Simulation summary

1. Pd17Ba2 in R-3m, rhombohedral: r2SCAN volume 17.6 Å³/atom
2. Cd2SnGeAs4 in I-4, interstitial H: the study of a defect (r2SCAN+rVV10, against HSE06's band edges) defect's formation energy in mid-gap, under the growth that favours it 1.24 eV
3. CrAg8Sb7S8 in P1, triclinic: r2SCAN+rVV10 volume 24.1 Å³/atom
4. ordered Mg0.5Hg0.5Te in R3m, rhombohedral: the study of doping limits (r2SCAN+rVV10, against HSE06's band edges) n-type doping limit below the conduction-band bottom -0.29 eV, p-type doping limit above the valence-band top 0.04 eV, lower doping limit -0.29 eV
5. Ir2Ba3NaO9 in P63/mmc, hexagonal: r2SCAN shear modulus 34 GPa, Young's modulus 90 GPa
6. PrTlTe2 in R-3m, rhombohedral: r2SCAN+rVV10 bulk modulus 34 GPa
7. DyHI2 in P63/mmc, hexagonal: HSE06 (remark: 4f levels left out) computed least direct gap 3.96 eV, computed band gap with spin-orbit coupling 3.49 eV
8. LaC2IO6 in C2/c, monoclinic: r2SCAN+rVV10 volume 14.9 Å³/atom
9. ZnCu2SiSe2S2 in P1, triclinic: HSE06 computed least direct gap 2.44 eV, computed band gap with spin-orbit coupling 2.42 eV
10. Ga2NiZr6 in P-62m, hexagonal, element: Ni: r2SCAN mean screening shift of Ni 2p3/2 -0.16 eV
11. Ca2Pd2Al in C2/c: LDA volume 20.3 Å³/atom
12. Ga2In6PtO8(111) surface in Fm-3m, cubic: r2SCAN surface energy 0.67 J/m2